r²SCAN+rVV10 gives one HF molecule on free-standing monolayer h-BN with a triangular 16-atom hole (ten B and six N) whose 12 rim atoms are replaced by O (the relaxed defect's two sides differ, and one is called the upper, in its physisorption well on the way out below) a maximum displacement of the membrane atoms of 0.07 Å and a net spin magnetic moment μs of 0.00 μB.
r²SCAN+rVV10 gives one HCl molecule on free-standing monolayer 1H-MoS2 with a hole of one ring (three Mo and three S columns) (dissociatively chemisorbed) (remark: one such state, which may not be the lowest) a maximum displacement of the membrane atoms of 0.41 Å and a net spin magnetic moment μs of 2 μB.
r²SCAN+rVV10 predicts that one HF molecule on free-standing graphene with a six-atom hole (one ring) (in its physisorption well) (remark: the molecule can also react with the sheet) has a maximum displacement of the membrane atoms of 0.02 Å, a net spin magnetic moment μs of 0.00 μB, a largest antiparallel local magnetic moment (magnitude, within the PAW sphere) of 0.58 μB and a maximum atomic magnetic moment, absolute value integrated over the PAW sphere of 0.59 μB.